Computed values

cubic Y2O3 in Ia-3, vacancy of O next to a vacancy of O, charge +1, spin 1/2, about C2 symmetry, nucleus: Y with 5 O at 2.22 to 2.32 Å, 4.19 Å from the atom with the most spin, mean of 2 alike; hybrid DFT (HSE06) (remark: hardly checked against measurements for such a metal; the orbital term is left out, and may be large; the isotropic part lacks core polarization); ⁸⁹Y principal hyperfine coupling constant (smallest in magnitude) -35.3 MHz; intermediate-magnitude principal value of the ⁸⁹Y hyperfine tensor -35.9 MHz; largest-magnitude principal value of the ⁸⁹Y hyperfine tensor -42.3 MHz
monoclinic hafnium oxide in P2<sub>1</sub>/c, No. 14, Y<sub>Hf</sub>–V<sub>O</sub>, charge 0, spin 1/2, on the O site with 3 Hf at a mean 2.08 Å, about C1 symmetry, nucleus: Y with 6 O at 2.14 to 2.29 Å, part of the defect, 4.03 Å from the atom with the most spin; hybrid DFT (HSE06) (remark: hardly checked against measurements for such a metal; the isotropic part lacks core polarization); ⁸⁹Y principal hyperfine coupling constant (smallest in magnitude) -40.9 MHz; intermediate-magnitude principal value of the ⁸⁹Y hyperfine tensor -41.9 MHz; largest-magnitude principal value of the ⁸⁹Y hyperfine tensor -55.4 MHz